Calculated properties

HSE06 (VASP) run on oxygen on Ag(111) finished: adsorption energy ΔE_O at θ = 1/4 ML = 0.20 eV, work function change at 1/4 ML = 1.4 eV
the mean of r2SCAN and BEEF-vdW run on atomic oxygen on the Al monolayer supported on Ag/Pt(111) at a strain of -0.5% finished: adsorption energy ΔE_O at θ = 1/4 ML = -4.22 eV, ΔE_ads(O, 1/4 → 1/2 ML) = -4.68 eV, energy change ΔE for reversing the order of the top two layers beneath an oxygen adlayer = 1.5 eV atom⁻¹